Calculations on KLiS (space group P4/nmm) with r2SCAN yield a maximum phonon frequency ω_max at the Gamma point (no NAC) of 408 cm^-1, a strongest Raman mode frequency of 135 cm^-1, a Raman efficiency of the most intense line above 50 cm⁻¹ of 32.6 10⁻⁹ per cm and steradian, a total Raman efficiency S_tot for shifts above 50 cm⁻¹ without LO lines of 77.7 10⁻⁹ per cm and steradian and an integrated intensity of the strongest Raman peak relative to the total above 50 cm⁻¹ (LO modes excluded) of 42 %.